DFT results

r2SCAN meta-GGA gives hexagonal LuFe2Co3 [P6/mmm] a largest atomic magnetic moment of 2.80 Bohr magnetons, a saturation magnetisation μ_0M_s of 1.37 T, a Fermi-level spin polarization magnitude of 51 % and a ferromagnetic stabilization energy relative to the lowest competing magnetic order of 147 meV per magnetic atom.

DFT (PBE) gives hexagonal CeCu3Al6 [P-6m2] a volume per atom of 16.8 Å³/atom.